formula	space group	functional	result
Nb2WFe	P4/mmm, No. 123	DFT (r2SCAN)	average interband ε₂ between 800 and 2500 nm 39
ScRuSbO6	P42nm, No. 102	DFT (r2SCAN)	distance to the convex hull 39 meV/atom; cohesion energy 5.39 eV atom⁻¹; mass per unit volume 5.86 g cm⁻³; formation energy with SOC -2.059 eV atom⁻¹
Nd2Hf2O5S2	I4/mmm, No. 139	DFT (r2SCAN)	mean atoms-in-molecules (AIM) charge on Nd 2.09 e; mean atoms-in-molecules (AIM) charge on Hf 2.68 e; mean atoms-in-molecules (AIM) charge on O -1.38 e; mean atoms-in-molecules (AIM) charge on S -1.33 e
CaPtAs	I41md, No. 109	DFT (r2SCAN)	bulk modulus B 94 GPa
RbCu2AuS2	C2/m, No. 12	r2SCAN+rVV10	distance between the nearest copper and sulfur atoms 2.16 Å; distance between the nearest gold and sulfur atoms 2.36 Å; distance between the nearest rubidium and sulfur atoms 3.38 Å
ScCo3Ge2	P6/mmm	DFT (r2SCAN)	number of electrons in occupied 4p states per Ge atom 3.1; centre of gravity of the occupied Ge 4p states with respect to the Fermi energy -4.34 eV
aluminium thiophosphate	C2/m, No. 12	r2SCAN+rVV10 shifted to the HSE06 gap	refractive index in the long-wavelength limit 2.38; optical dielectric constant 5.66; RI at 589 nm 2.48; double refraction at long wavelengths 0.255; Δn at 589 nm 0.301; Abbe's number 18
Zn2P2S7	C2	hybrid DFT (HSE06)	theoretical E_g^dir 3.53 eV; theoretical band gap in the presence of spin-orbit coupling 3.40 eV
RbLiFe2Cl6	P1, No. 1	r2SCAN+U+rVV10	N_v at room temperature 5.4e+20 cm^-3; energy offset ΔE to the next same-spin valence band 0.73 eV; magnitude of the VBM offset between spin channels 0.03 eV
LaPd12Bi3	P4/mmm	DFT (r2SCAN)	DOS at the Fermi level (SOC included) 0.47 per eV per atom
La2N2Se	C2/c, No. 15	DFT (r2SCAN)	CBM effective mass 0.53 m_e
ScHf2ZrAs4	P2/m, No. 10	DFT (r2SCAN)	imaginary part of the interband dielectric function at 3 eV 10; imaginary part of the interband dielectric function at 5 eV 11
Sc2WO6	P321, No. 150	DFT (r2SCAN)	Pugh ratio (K/G) 2.30; v_l 6.81 km s⁻¹; shear wave velocity 3.57 km s⁻¹; average acoustic velocity 4.00 km s⁻¹; Debye temp. 524 K; minimum phonon thermal conductivity 1.5 W/(m K)
TiV4W5	P4/mmm, No. 123	DFT (r2SCAN)	volume-normalized absorption cross section of a small nanosphere in water (400–700 nm) 11 μm²/μm³; volume-normalized absorption cross section of a small nanosphere in water (700–1350 nm) 5.0 μm²/μm³
MgNi3B2	P6422, No. 181	DFT (r2SCAN)	imaginary part of the interband dielectric function at 0.5 eV 111; imaginary part of the interband dielectric function at 0.75 eV 50; imaginary part of the interband dielectric function at 1 eV 30; imaginary part of the interband dielectric function at 1.25 eV 27; imaginary part of the interband dielectric function at 1.5 eV 23; imaginary part of the interband dielectric function at 2 eV 20
Ca2Mg3Pd2	C2/m	DFT (r2SCAN)	DOS at the Fermi level 0.49 per eV per atom